Ni$_{7}$Fe in C2/m, #12 | PET-OMat-S (machine-learned potential) | formation energy -0.04 eV atom⁻¹
ZrHf$_{2}$CN$_{2}$ in Imm2, #44 | DFT-PBE | formation energy -1.56 eV atom⁻¹
Pd$_{7}$Li in Fm$\bar{3}$m, #225 | DFT-PBE | formation energy -0.15 eV atom⁻¹
MgZnSSe in P3m1 | WC | formation energy -0.97 eV atom⁻¹
Bi$_{2}$Hg$_{3}$ in Pn$\bar{3}$m, #224 | LAK (remark: doubtful: it includes the strain energy of another functional's geometry) | formation energy 0.51 eV atom⁻¹
CoV$_{9}$C$_{6}$ in I4/m, #87 | DFT-PBE | formation energy -0.32 eV atom⁻¹
W3TaSi5 in Cm | SevenNet-l3i5 (machine-learned potential) | formation energy -0.30 eV atom⁻¹
Hf2TaC3 in C2/m, C2/m order with 50% unlike pairs | MACE-MPA-0 (machine-learned potential) | formation energy -0.94 eV atom⁻¹
T′-lanthanum cuprate | DFT-PBEsol | formation energy -2.70 eV atom⁻¹
ScBN2 in R-3m | DFT (LDA) | formation energy -0.63 eV atom⁻¹
PbAg$_{2}$PBr in Cmmm, #65 | DFT (r2SCAN) | formation energy 0.02 eV atom⁻¹
ZrGe$_{2}$SiO$_{8}$ in C2/m, #12 | MACE-MPA-0 (machine-learned potential) | formation energy -2.38 eV atom⁻¹